DFT results

crystal; system; method; remark; ⟨σ_ion v⟩ for Maxwellian electrons at kT_e = 2 eV [m³/s]; ⟨σ_ion v⟩ for Maxwellian electrons at kT_e = 3 eV [m³/s]; ⟨σ_ion v⟩ for Maxwellian electrons at kT_e = 5 eV [m³/s]; ⟨σ_ion v⟩ for Maxwellian electrons at kT_e = 10 eV [m³/s]
gaseous BaH2; name: barium dihydride; binary-encounter-Bethe (BEB) theory on Hartree-Fock orbitals with an ωB97M-V threshold; "not checked against measurements; too low, as an outer core shell is left out"; 1.9e-15; 8.7e-15; 3.3e-14; 9.9e-14